First-principles data

crystal; symmetry; functional; remark; formation energy [eV per atom]
PtCo5Al6; Cmmm, orthorhombic; HSE06 hybrid DFT; doubtful; -0.65